{"compound": "PdTe₆V₂", "space_group": "C2/m", "method": "r2SCAN+rVV10", "Pd 4d electron count per atom (filled states)": 9.2, "centroid of the occupied Pd 4d PDOS (EF = 0) [eV]": -3.16, "V 3d electron count per atom (filled states)": 4.0, "centroid of the occupied V 3d PDOS (EF = 0) [eV]": -1.76, "Te 5s electron count per atom (filled states)": 1.9, "centroid of the occupied Te 5s PDOS (EF = 0) [eV]": -11.46}
{"compound": "PdS₂O₆F₂ (palladium(II) fluorosulfate)", "space_group": "P-3", "method": "r2SCAN+rVV10", "ab-plane effective electron mass [m_0]": 27}
{"compound": "AgCrS₂ (silver chromium disulfide)", "space_group": "P6₃/mmc", "method": "DFT (r2SCAN)", "bulk elastic modulus [GPa]": 77}
{"compound": "HfIn₄Mg₃", "space_group": "I4/mmm", "method": "DFT (r2SCAN)", "formation energy per atom [eV per atom]": -0.13}
{"compound": "AsCoMn", "space_group": "P-62m", "method": "DFT (r2SCAN)", "bulk elastic modulus [GPa]": 134}
{"compound": "Au₂Ga₂LaY", "space_group": "P-3m1", "method": "DFT (r2SCAN)", "La 5d electron count per atom (filled states)": 2.0, "centroid of the occupied La 5d PDOS (EF = 0) [eV]": -2.32, "La 4f electron count per atom (filled states)": 0.2, "centroid of the occupied La 4f PDOS (EF = 0) [eV]": -1.61, "Y 4d electron count per atom (filled states)": 2.1, "centroid of the occupied Y 4d PDOS (EF = 0) [eV]": -2.80}
{"compound": "ordered Ba₀.₅Sr₀.₅GaSi", "space_group": "P6₃/mmc", "method": "DFT (r2SCAN)", "lightness in the CIE L*a*b* color space": 69, "redness (a*)": -6, "b* value": -1, "C*": 6}
{"compound": "C6H13NO4", "space_group": "P2/c", "method": "r2SCAN+rVV10", "Vzz(N) [×10²¹ V/m²]": -2.30, "N quadrupolar asymmetry parameter ηQ": 0.85, "magnitude of the N quadrupole coupling constant [MHz]": 1.14, "highest N NQR frequency [MHz]": 1.09}
{"compound": "Ag₄GaTe₅", "space_group": "I4/m", "method": "r2SCAN+rVV10", "wavelength of the reflectance dip [nm]": 420, "reflectance R(λ_dip) [%]": 31}
{"compound": "KO₁₂P₄Tb", "space_group": "P2₁", "method": "DFT (r2SCAN)", "remark": "4f levels left out", "energy above the hull (EAH) [meV/atom]": 0.0, "calculated density [g cm⁻³]": 3.59}
{"compound": "AlCo₂Ir₂Ti₂Zn", "space_group": "P-4m2", "method": "DFT (r2SCAN)", "N(EF) with SOC [per eV per atom]": 0.31, "cohesive energy per atom with spin-orbit coupling (SOC) [eV per atom]": 5.27}
{"compound": "AuPd", "space_group": "C2/m", "method": "DFT (r2SCAN)", "⟨V_Bader⟩(Pd) [Å3]": 15.2, "⟨V_Bader⟩(Au) [Å3]": 17.2}
{"compound": "CdF₉Mn₂Tl₃", "space_group": "P-3m1", "method": "hybrid DFT (HSE06)", "theoretical minimum direct energy gap [eV]": 3.93, "theoretical fundamental gap including spin–orbit effects [eV]": 3.76}
{"compound": "Ga₄Mg₃Pd₂", "space_group": "C2/m", "method": "DFT (r2SCAN)", "ħω_p [eV]": 6.05, "Fermi velocity vF (rms) [×10⁵ m/s]": 9.91, "product of electrical resistivity ρ and carrier mean free path λ [×10⁻¹⁶ Ω m²]": 14.0, "smallest principal plasma frequency [eV]": 5.34, "largest intraband plasma frequency [eV]": 6.47, "ρ × λ (best axis) [×10⁻¹⁶ Ω m²]": 12.2}
{"compound": "Ce (cerium)", "space_group": "Cmcm", "method": "DFT (r2SCAN)", "elastic stiffness constant C44 [GPa]": 36.3, "elastic stiffness constant C55 [GPa]": 38.8, "elastic stiffness constant C66 [GPa]": 39.3}
{"compound": "Ni₄Sn₁₀Yb₅", "space_group": "P4/mbm", "method": "DFT (r2SCAN)", "formation energy per atom [eV per atom]": -0.53}